{"compound": "Cu5Zr12N18", "space_group": "P-62m", "system": "(0001) surface", "method": "r2SCAN", "workfunction [eV]": 5.38}
{"compound": "TaNi2Ru", "space_group": "P4/mmm, no. 123", "system": "(221)-oriented surface, nonmagnetic calculation", "method": "PBEsol", "workfunction [eV]": 4.71}
{"compound": "C14 HfAl2", "space_group": "P6_3/mmc, no. 194", "system": "(10-10)-oriented surface", "method": "r2SCAN", "workfunction [eV]": 3.93}
{"compound": "Mg3In4", "space_group": "Cmmm, no. 65", "system": "(131)-oriented surface", "method": "r2SCAN+rVV10", "workfunction [eV]": 3.85}